Computed values

Within PBE+D3(BJ), a neutral missing S atom (site 1 of 3) in Sn2S3Te (P3m1) (24 atoms per supercell) is found to have a density of states within about 0.4 eV of the Fermi level of 0.285 states/eV per atom.
Within DFT-PBE, a neutral Sc vacancy in rock-salt ScN (Fm-3m) (32-atom cell) is found to have a mean outward shift of the defect site's first shell of neighbours of 0.129 Å and a largest shift of a host atom of 0.129 Å.
Within PBE+D3, BiSbSeTe2 (C2/m) (remark: doubtful: it includes the strain energy of another functional's geometry) is found to have a formation energy of -0.25 eV/atom.
Within DFT-HSE06, wurtzite AlN (P63mc) (under -1.5% of biaxial strain in the (0001) plane) is found to have a calculated widest gap near the Fermi level of 5.733 eV and a calculated gap between filled and empty levels of 5.733 eV. When unstrained AlN (wurtzite, P63mc) is measured, the band gap is 6.1 eV (0 K).
Within HSE06@PBE, Y2O3(0001) (R-3c) (slab thickness = 10.0 Å) is found to have a calculated band gap of 3.80 eV. Experiment gives bulk Y2O3 (Ia-3) a band gap of 5.6 eV (approximate).
MoSiC2 (P63mc) was studied in PET-OMAD-S (machine-learned potential), where its elastic constant C44 equals 49.45 GPa, its Poisson's ratio (Hill average) equals 0.340, its longitudinal speed of sound in a polycrystal equals 7.625 km/s, its transverse speed of sound in a polycrystal equals 3.754 km/s and its elastic Debye temperature equals 556.9 K.
Within PBEsol+D3, a neutral S-on-Se antisite in Cd4Se3S (P-43m) (32-atom cell, from the pure elements) (remark: doubtful: it includes the strain energy of another functional's geometry) is found to have a formation energy of -0.31 eV.
The (0 1 0) facet of alumotantite (AlTaO4) (slab thickness = 16.9 Å) was studied in HSE06@PBE, where its electron affinity equals 3.13 eV.
An atomically thin sheet of Hf4P2SeS3Cl2 was studied in DFT-PBEsol (remark: doubtful), where its electron affinity equals 5.23 eV.
Within DFT-PBEsol, W substituting for Nb (site 2 of 2) in Ta2NbVN4 (P3m1) (16.7% W) is found to have a density of states within about 0.4 eV of the Fermi level of 0.260 states/eV per atom.
Within DFT-PBEsol, CoCuRh4O8 (F-43m) is found to have a density of 7.274 g/cm³, a mean distance to the nearest neighbour of 1.982 Å, a lattice constant a of 8.456 Å, a mean distance from Cu to its 4 nearest neighbours of 1.992 Å and a mean distance from Co to its 4 nearest neighbours of 1.937 Å.
Within MACE-MPA-0 (machine-learned potential), S incorporated on the Cl sublattice in Na2HCl (C2/m) (in-plane biaxial strain of +0.5%, (10-10) orientation (pseudocubic {211}), 1-in-9 substitution) is found to have a substitution energy of 1.41 eV.
Within vdW-DF-cx, Nb substituting for Mo (next to 6 S) in MoSSe (P-6m2) (1 in 8) (remark: doubtful: it includes the strain energy of another functional's geometry) is found to have a substitution energy of -0.85 eV.
Within DFT-HSE06, Ge incorporated on the Ga sublattice in a sheet of InGaSSe (substituted fraction x = 1/9) (remark: doubtful: the step to a band edge, which was taken from another method's bands, may not hold here) is found to have an ionization energy of 5.14 eV.
CaAg (P4/mmm) was studied in DFT-r2SCAN, where its density of states within about 0.4 eV of the Fermi level equals 0.650 states/eV per atom.
Within rVV10, PbGeSi6C6Sn2 (Pm) is found to have a density of states within about 0.4 eV of the Fermi level of 0.165 states/eV per atom.